LaScC [Pmmn], substitutional Sr impurity at the La site, substituted fraction x = 1/12 by HSE06 → substitution energy 0.58 eV
4H-NbSe2, substitutional Si impurity at the Se site (site 4 of 4), x_Si = 12.5% by HSE06+D3(BJ) → density of states within about 0.4 eV of the Fermi level 0.470 states/eV per atom